Simulation summary

Calculations on Ga4In2P3As3 in No. 1 with HSE06 yield a computed maximum bandgap in the neighbourhood of the Fermi energy of 1.002 eV and a computed E_gap (HOMO-LUMO) of 1.002 eV. Calculations on a V_O⁰ center in hafnium(IV) silicate in No. 141 (36 atoms per supercell) with HSE06 yield a computed maximum bandgap in the neighbourhood of the Fermi energy of 4.280 eV and a computed E_gap (HOMO-LUMO) of 4.280 eV. In the lab, undoped HfSiO4 (amorphous) shows a band gap of 6.0 eV. Calculations on a Bi_S center (site 3 of 3) in AlMnY3S7 in No. 173 (1 of 14 replaced) with PBEsol+U (remark: not the ground state; doubtful) yield a computed maximum bandgap in the neighbourhood of the Fermi energy of 0.796 eV. Calculations on a Cd_In center in InCuMgTe3 in No. 8 (1 of 6 replaced) with r2SCAN yield a computed maximum bandgap in the neighbourhood of the Fermi energy of 0.929 eV and a computed E_gap (HOMO-LUMO) of 0.000 eV. With r2SCAN, we obtain for a Sb_Ge center (site 1 of 2) in TiZrGe2O8 in No. 35 (1 of 4 replaced) a computed maximum bandgap in the neighbourhood of the Fermi energy of 2.163 eV and a computed E_gap (HOMO-LUMO) of 0.000 eV. With r2SCAN, we obtain for a Si_P center (site 5 of 5) in In8P5As3 in No. 156 (1 of 15 replaced) (remark: doubtful) a computed maximum bandgap in the neighbourhood of the Fermi energy of 0.364 eV. Calculations on an Y_Lu center in fergusonite lutetium orthotantalate in No. 15 (1 of 4 replaced) with HSE06 yield a computed maximum bandgap in the neighbourhood of the Fermi energy of 5.744 eV and a computed E_gap (HOMO-LUMO) of 5.744 eV. With HSE06, we obtain for a H_i⁰ center in In7P6As in No. 5 (28 atoms per supercell) a computed maximum bandgap in the neighbourhood of the Fermi energy of 1.158 eV and a computed E_gap (HOMO-LUMO) of 0.000 eV. With DD-PBE0, we obtain for Lu substituting for Sr (site 3 of 3) in SrSiO3 in P-1 (1 in 6) a computed maximum bandgap in the neighbourhood of the Fermi energy of 5.304 eV, a computed E_gap (HOMO-LUMO) of 1.768 eV, a total magnetic moment per cell of 1 Bohr magnetons and a maximum spin magnetic moment on a single atom of 0.110 Bohr magnetons. Calculations on a W_Cd center in orthorhombic cadmium diphosphide (1 of 8 replaced) with r2SCAN yield a computed maximum bandgap in the neighbourhood of the Fermi energy of 0.310 eV and a computed E_gap (HOMO-LUMO) of 0.310 eV. As measured, undoped CdP2 (phase not stated) has a band gap of 2.02 eV. Calculations on a S_Cu⁰ center in ZrCu2Tl2S4 in No. 12 (27 atoms per supercell) with r2SCAN (remark: doubtful: the moment doesn't fit the electron count, so bands are partly filled on this k-mesh) yield a computed maximum bandgap in the neighbourhood of the Fermi energy of 0.372 eV and a computed E_gap (HOMO-LUMO) of 0.000 eV. With HISS, we obtain for a Cd_Tl center (site 1 of 2) in Tl3FrI4 in No. 65 (1 of 12 replaced) a computed maximum bandgap in the neighbourhood of the Fermi energy of 1.844 eV, a computed E_gap (HOMO-LUMO) of 1.185 eV, a total magnetic moment per cell of 1 Bohr magnetons and a maximum spin magnetic moment on a single atom of 0.551 Bohr magnetons. With HSE06, we obtain for B2NP in No. 26 a computed maximum bandgap in the neighbourhood of the Fermi energy of 1.834 eV and a computed E_gap (HOMO-LUMO) of 1.834 eV. With HSE06, we obtain for a Nb_Hf center in HfZn2O4 in No. 55 (1 of 4 replaced) a computed maximum bandgap in the neighbourhood of the Fermi energy of 2.273 eV, a computed E_gap (HOMO-LUMO) of 1.819 eV, a total magnetic moment per cell of 1 Bohr magnetons and a maximum spin magnetic moment on a single atom of 0.780 Bohr magnetons. With M06-SX, we obtain for a Sn_Cr center in CrIn2ScO6 in No. 146 (1 of 4 replaced) (remark: doubtful: the moment doesn't fit the electron count, so bands are partly filled on this k-mesh) a computed maximum bandgap in the neighbourhood of the Fermi energy of 3.489 eV, a computed E_gap (HOMO-LUMO) of 0.000 eV, a total magnetic moment per cell of 9 Bohr magnetons and a maximum spin magnetic moment on a single atom of 2.989 Bohr magnetons. With HSE06, we obtain for a Ga_Ag center in AgNCO in No. 11 (1 of 8 replaced) a computed maximum bandgap in the neighbourhood of the Fermi energy of 4.020 eV and a computed E_gap (HOMO-LUMO) of 4.020 eV.